RuNi3Y2Si4 (P-4m2) / r2SCAN meta-GGA / elastic constant (C11): 278 GPa / elastic constant (C12): 86.9 GPa / elastic constant (C13): 110 GPa / elastic constant (C33): 245 GPa / elastic constant (C44): 99.8 GPa / elastic constant (C66): 88.2 GPa
C7H7ClO4 (P-1) / r2SCAN+rVV10 / elastic constant (C45): 3.2 GPa / elastic constant (C46): 2.5 GPa / elastic constant (C56): 4.2 GPa
Na2U2O7 (C2/m) / r2SCAN meta-GGA / elastic constant (C44): 46.1 GPa / elastic constant (C55): 42.7 GPa / elastic constant (C66): 29.9 GPa / elastic constant (C15): -13.8 GPa / elastic constant (C25): -23.1 GPa / elastic constant (C35): -39.6 GPa
AgTiS2O8 (C2/m) / r2SCAN+U / elastic constant (C46): 11.8 GPa
LiC5H3O2N4·2H2O (P1) / r2SCAN+rVV10 / elastic constant (C44): 15.9 GPa / elastic constant (C55): 13.5 GPa / elastic constant (C66): 29.8 GPa / elastic constant (C14): 2.2 GPa / elastic constant (C15): -4.5 GPa / elastic constant (C16): -19.8 GPa
Au3Sb2Te2 (P-1) / r2SCAN+rVV10 / elastic constant (C11): 44.2 GPa / elastic constant (C12): 58.1 GPa / elastic constant (C13): 32.1 GPa / elastic constant (C22): 107 GPa / elastic constant (C23): 63.3 GPa / elastic constant (C33): 61.2 GPa
CaRhPd (Imma) / r2SCAN meta-GGA / elastic constant (C11): 197 GPa / elastic constant (C12): 82.4 GPa / elastic constant (C13): 111 GPa / elastic constant (C22): 180 GPa / elastic constant (C23): 80.4 GPa / elastic constant (C33): 161 GPa
LaSr7 (Fm-3m) / r2SCAN meta-GGA / elastic constant (C11): 18.3 GPa / elastic constant (C12): 11.1 GPa / elastic constant (C44): 14.1 GPa
Sc2PdGa9 (P4/mmm) / r2SCAN meta-GGA / elastic constant (C11): 137 GPa / elastic constant (C12): 57.4 GPa / elastic constant (C13): 64.9 GPa / elastic constant (C33): 133 GPa / elastic constant (C44): 33.8 GPa / elastic constant (C66): 26.2 GPa
Sr3In11 (Immm) / r2SCAN meta-GGA / elastic constant (C11): 56.2 GPa / elastic constant (C12): 36.2 GPa / elastic constant (C13): 31.9 GPa / elastic constant (C22): 53.5 GPa / elastic constant (C23): 30.8 GPa / elastic constant (C33): 53.3 GPa
N2O3 (P2_12_12_1) / r2SCAN+rVV10 / elastic constant (C44): 7.2 GPa / elastic constant (C55): 2.6 GPa / elastic constant (C66): 5.5 GPa
Hf5MnZn4 (P4/mmm) / r2SCAN meta-GGA / elastic constant (C11): 204 GPa / elastic constant (C12): 96.7 GPa / elastic constant (C13): 109 GPa / elastic constant (C33): 166 GPa / elastic constant (C44): 84.4 GPa / elastic constant (C66): 87.5 GPa
NaLiZn3O4 (Cm) / r2SCAN meta-GGA / elastic constant (C11): 165 GPa / elastic constant (C12): 55.0 GPa / elastic constant (C13): 67.2 GPa / elastic constant (C22): 159 GPa / elastic constant (C23): 62.6 GPa / elastic constant (C33): 159 GPa
Rh2NiY2Si3 (Amm2) / r2SCAN meta-GGA / elastic constant (C44): 76.3 GPa / elastic constant (C55): 73.7 GPa / elastic constant (C66): 108 GPa
CsKVS3 (C2/m) / r2SCAN+rVV10 / elastic constant (C44): 5.0 GPa / elastic constant (C55): 16.1 GPa / elastic constant (C66): 3.8 GPa / elastic constant (C15): 8.2 GPa / elastic constant (C25): 0.8 GPa / elastic constant (C35): -4.0 GPa
In5CuSe8 (F-43m) / r2SCAN+rVV10 / elastic constant (C11): 78.2 GPa / elastic constant (C12): 59.0 GPa / elastic constant (C44): 35.2 GPa
Y6SiTe3S2 (C2/m) / r2SCAN+rVV10 / elastic constant (C44): 62.8 GPa / elastic constant (C55): 63.0 GPa / elastic constant (C66): 49.0 GPa / elastic constant (C15): -23.4 GPa / elastic constant (C25): 22.9 GPa / elastic constant (C35): -0.1 GPa
AlFe5 (C2/m) / r2SCAN meta-GGA / elastic constant (C44): 115 GPa / elastic constant (C55): 112 GPa / elastic constant (C66): 50.1 GPa / elastic constant (C15): 24.7 GPa / elastic constant (C25): 27.1 GPa / elastic constant (C35): -44.9 GPa
Bi2CuPdBa2 (P-6m2) / r2SCAN+rVV10 / elastic constant (C11): 94.8 GPa / elastic constant (C12): 53.6 GPa / elastic constant (C13): 23.5 GPa / elastic constant (C33): 66.3 GPa / elastic constant (C44): 25.0 GPa
InCuAgF6 (C2/c) / r2SCAN meta-GGA / elastic constant (C11): 82.7 GPa / elastic constant (C12): 52.9 GPa / elastic constant (C13): 30.8 GPa / elastic constant (C22): 99.1 GPa / elastic constant (C23): 35.7 GPa / elastic constant (C33): 36.7 GPa
In5Sc3 (Cmmm) / r2SCAN meta-GGA / elastic constant (C11): 111 GPa / elastic constant (C12): 53.8 GPa / elastic constant (C13): 46.9 GPa / elastic constant (C22): 117 GPa / elastic constant (C23): 42.0 GPa / elastic constant (C33): 115 GPa
TiS3 (P2_1/m) / r2SCAN+rVV10 / elastic constant (C46): 1.1 GPa
γ-Ti3O5 (C2/c) / r2SCAN+U / elastic constant (C11): 289 GPa / elastic constant (C12): 123 GPa / elastic constant (C13): 155 GPa / elastic constant (C22): 321 GPa / elastic constant (C23): 128 GPa / elastic constant (C33): 308 GPa
CuFe3Hf4 (P4/mmm) / r2SCAN meta-GGA / elastic constant (C11): 249 GPa / elastic constant (C12): 79.3 GPa / elastic constant (C13): 95.7 GPa / elastic constant (C33): 251 GPa / elastic constant (C44): 61.0 GPa / elastic constant (C66): 57.4 GPa